{"compound": "Ta3MoIr8Co4", "space_group": "#8", "method": "BLYP", "remark": "doubtful: it includes the strain energy of another functional's geometry", "formation energy [eV/atom]": -0.40}
{"compound": "Ti3TaNb", "space_group": "#12", "method": "r2SCAN+D3(BJ)-ATM", "remark": "doubtful: it includes the strain energy of another functional's geometry", "formation energy [eV/atom]": 0.06}
{"compound": "NbOBr2", "space_group": "C2", "method": "MACE-MPA-0+D3(BJ) (machine-learned potential)", "formation energy [eV/atom]": -1.78}
{"compound": "Y2Co2Ga", "space_group": "#65", "method": "PBEsol", "formation energy [eV/atom]": -0.36}
{"compound": "Nb4Te7S", "space_group": "P3m1", "method": "r2SCAN+D3(BJ)", "formation energy [eV/atom]": -0.58}
{"compound": "Co3PtCu3", "space_group": "#160", "method": "MACE-MPA-0 (machine-learned potential)", "formation energy [eV/atom]": 0.12}
{"compound": "Sr3PtGa3Ge2", "space_group": "#189", "method": "MACE-MPA-0 (machine-learned potential)", "formation energy [eV/atom]": -0.59}
{"compound": "Hf5C4N", "space_group": "#12", "method": "HSE06", "remark": "doubtful: it includes the strain energy of another functional's geometry", "formation energy [eV/atom]": -1.26}
{"compound": "TiRuSi", "space_group": "#189", "method": "PBEsol", "formation energy [eV/atom]": -0.88}
{"compound": "Pd4Bi4Te3Se", "space_group": "R3", "method": "PBEsol", "formation energy [eV/atom]": -0.36}
{"compound": "Ti4Co5Ag", "space_group": "#123", "method": "r2SCAN", "formation energy [eV/atom]": -0.16}
{"compound": "AlB7N4P4", "space_group": "#8", "method": "r2SCAN+D3(BJ)", "formation energy [eV/atom]": -0.41}
{"compound": "Pb4Sn4Se2Te5S", "space_group": "C2/m", "method": "vdW-DF2", "remark": "doubtful: it includes the strain energy of another functional's geometry", "formation energy [eV/atom]": -0.38}
{"compound": "LaRhGa4Si2", "space_group": "P4/mmm", "method": "BEEF-vdW", "formation energy [eV/atom]": -0.48}
{"compound": "Li4Ti4Pt4AlGa3", "space_group": "I4mm", "method": "PBEsol", "formation energy [eV/atom]": -0.53}
{"compound": "NbV2Ga2", "space_group": "#12", "method": "vdW-DF-C09", "remark": "doubtful: it includes the strain energy of another functional's geometry", "formation energy [eV/atom]": -0.21}
{"compound": "BaSb2O6", "space_group": "#162", "method": "HSE06", "formation energy [eV/atom]": -1.98}
{"compound": "Hf2Ta2CN3", "space_group": "#164", "method": "PBEsol", "formation energy [eV/atom]": -1.39}
{"compound": "Zn4SeTe3", "space_group": "#156", "method": "vdW-DF3-opt2", "formation energy [eV/atom]": -0.44}
{"compound": "CeAgGe", "space_group": "P63mc", "method": "r2SCAN", "formation energy [eV/atom]": -0.65}
{"compound": "Ag2IrF6", "space_group": "#162", "method": "PBEsol", "formation energy [eV/atom]": -1.22}
{"compound": "Ta8Rh2GaSn", "space_group": "#89", "method": "PBEsol", "formation energy [eV/atom]": -0.14}
{"compound": "Cs2MoOBr5", "space_group": "#107", "method": "LDA", "remark": "doubtful: it includes the strain energy of another functional's geometry", "formation energy [eV/atom]": -1.71}
{"compound": "Ca2Cu2AsSb", "space_group": "P-6m2", "method": "r2SCAN", "formation energy [eV/atom]": -0.84}